Simulation summary

Ca2V2N3 (space group C2/m, #12) by PBEsol → electronic density of states near the Fermi level (within about 0.2 eV) 0.370 states/eV per atom
ordered Hg0.75Cd0.25S (space group Amm2, #38) by r2SCAN (remark: doubtful: the gap is so narrow that the bands may be crossed or inverted) → calculated E_g^dir 0.142 eV
LuAgP2 (space group P4/nmm, #129) by HSE06 → calculated electronic band gap 0.00 eV
ordered YTa0.75Nb0.25O4 (space group C2, #5), using the Sc4Ta3NbO16 cell parameters by PBEsol → m_e* 1.15 m_0